Simulation summary

According to DFT (r2SCAN), ScZnSn (space group Pnma, orthorhombic) has a formation energy of -0.47 eV/atom.
According to MACE-MPA-0 (machine-learned potential), Na4Li4HfSnO8 (space group P-1) has a volume of 12.5 Å³/atom.
At the PET-MAD-S 1.6+D3(BJ) (machine-learned potential) level, Po2Bi2S (space group R-3m) shows a formation energy of -0.27 eV/atom.
At the r²SCAN+D3(BJ) level, TaW2MoS8 (space group Cm, monoclinic) shows a density of states within about 0.4 eV of the Fermi level of 0.232 states/eV per atom.